NiCo2Ru (P3m1); MACE-MPA-0 (machine-learned potential); K0: 209 GPa
AlBNSb (P-6m2); rVV10 (remark: doubtful: it relaxed to a cell whose proportions differ from the given one's by over 8%); K0: 61 GPa
Ni3RuGe2Si2 (Pm); MACE-MPA-0 (machine-learned potential); K0: 154 GPa
ordered Sn0.25Si0.75 (R3m); GFN1-xTB (tight binding); K0: 74 GPa
NiFe5 (Cmmm); EAM (force field); K0: 194 GPa
Zr2Hf2GeO10 (R-3m); MACE-MPA-0 (machine-learned potential); K0: 232 GPa
AlInN2 (P4/mmm), on the lattice of ScInN2; PBEsol; K0: 127 GPa
rock-salt BaSe (Fm-3m); PBE+SOC; K0: 38 GPa [experiment: bulk modulus 43 GPa (high-pressure x-ray diffraction)]